First-principles data

Al6As2PSb3 (P3m1, trigonal), +1.5% biaxial strain in the (0001) plane
functional: DFT-PBEsol
harmonic mean of the directional hole effective masses: 0.241 m₀
elastic strain energy: 4.566 meV/atom
mean in-plane stress σ∥ (positive = tensile): 1.896 GPa

CSi (P63mc, hexagonal), +1.6% biaxial strain in the (0001) plane
functional: DFT-PBE
harmonic mean of the directional hole effective masses: 0.520 m₀
elastic strain energy: 9.276 meV/atom
mean in-plane stress σ∥ (positive = tensile): 8.658 GPa
measured: unstrained CSi (α, hexagonal, P63mc): hole mass = 1 m_e